First-principles data

crystal, method, remark, result
amorphous Hf-Ti-O (cation ratio Hf:Ti = 77:23), r²SCAN+rVV10, a learned potential made the glass, mean Z*_Hf 5.14 e; mean Z*_O -2.53 e; mean Z*_Ti 4.83 e
"amorphous aluminum hafnium niobium oxide (Hf/(Al+Hf+Nb) = 0.23, Nb/(Al+Hf+Nb) = 0.07)", r²SCAN+rVV10, a learned potential made the glass, mean Z*_Al 2.92 e; mean Z*_Hf 4.70 e; mean Z*_Nb 5.24 e; mean Z*_O -2.07 e
amorphous Ge34Se42Te24, r²SCAN+rVV10, a learned potential made the glass, mean Z*_Ge 2.33 e; mean Z*_Se -1.50 e; mean Z*_Te -0.64 e
"amorphous SiMgON (30.4 at.% Si, 6.7 at.% Mg, 53.4 at.% O and 9.4 at.% N)", r²SCAN+rVV10, a learned potential made the glass; the cells have voids, mean Z*_Mg 2.02 e; mean Z*_N -2.00 e; mean Z*_O -1.70 e; mean Z*_Si 3.15 e
amorphous Ta68Hf32 oxide, r²SCAN+rVV10, a learned potential made the glass, mean Z*_Hf 5.19 e; mean Z*_O -2.43 e; mean Z*_Ta 5.92 e
"amorphous SiMgBON (25.8 at.% Si, 9.7 at.% Mg, 6.8 at.% B, 30.6 at.% O and 27.2 at.% N)", r²SCAN+rVV10, a learned potential made the glass, mean Z*_B 2.04 e; mean Z*_Mg 2.09 e; mean Z*_N -2.18 e; mean Z*_O -1.84 e; mean Z*_Si 3.16 e
amorphous In58Sn33Ga9 oxide, r²SCAN+rVV10, a learned potential made the glass, mean Z*_Ga 3.00 e; mean Z*_In 3.31 e; mean Z*_O -2.11 e; mean Z*_Sn 4.01 e
"amorphous SiCaON (22.5 at.% Si, 21.6 at.% Ca, 34.1 at.% O and 21.8 at.% N)", r²SCAN+rVV10, a learned potential made the glass, mean Z*_Ca 2.38 e; mean Z*_N -2.31 e; mean Z*_O -2.00 e; mean Z*_Si 2.96 e
"amorphous silicon boron sodium oxide (B/(Si+B+Na) = 0.27, Na/(Si+B+Na) = 0.22)", r²SCAN+rVV10, a learned potential made the glass, mean Z*_B 2.18 e; mean Z*_Na 1.08 e; mean Z*_O -1.59 e; mean Z*_Si 3.16 e
amorphous Si51La36Al13 oxide, r²SCAN+rVV10, a learned potential made the glass, mean Z*_Al 2.76 e; mean Z*_La 3.96 e; mean Z*_O -1.94 e; mean Z*_Si 3.19 e
"amorphous AlHfON (41.2 at.% Al, 3.6 at.% Hf, 27.6 at.% O and 27.6 at.% N)", r²SCAN+rVV10, a learned potential made the glass, mean Z*_Al 2.67 e; mean Z*_Hf 4.18 e; mean Z*_N -2.43 e; mean Z*_O -2.10 e
"amorphous lanthanum strontium zirconium titanium oxide (Sr/(La+Sr+Zr+Ti) = 0.19, Zr/(La+Sr+Zr+Ti) = 0.17, Ti/(La+Sr+Zr+Ti) = 0.08)", r²SCAN+rVV10, a learned potential made the glass, mean Z*_La 4.06 e; mean Z*_O -2.55 e; mean Z*_Sr 2.53 e; mean Z*_Ti 4.10 e; mean Z*_Zr 4.77 e